First-principles data

1. alpha-Al₂O₃ [R3̄c], O-site Cl neighboring Al-site Zn, charge +1, spin 1/2, about C1 symmetry, nucleus: Zn with 3 O at 1.84 to 1.90 Å and 1 Cl at 2.41 Å, part of the defect, 2.77 Å from the atom with the most spin: PBEsol on HSE06 geometries quadrupole coupling eQVzz/h of ⁶⁷Zn 52.2 MHz, net spin on the atom (in its Voronoi cell) 0.009 electrons
2. wurtzite OZn, Zn-site In neighboring O-site N, charge +1, spin 1/2, about C1 symmetry, nucleus: Zn with 3 O at 1.96 to 1.99 Å and 1 N at 1.98 Å, 1.98 Å from the atom with the most spin: HSE06 hybrid DFT quadrupole coupling eQVzz/h of ⁶⁷Zn 8.45 MHz, field-gradient asymmetry η 0.45, net spin on the atom (in its Voronoi cell) 0.017 electrons, net s spin on the atom (in its PAW sphere) -0.004 electrons, net p spin on the atom (in its PAW sphere) -0.001 electrons, net d spin on the atom (in its PAW sphere) 0.021 electrons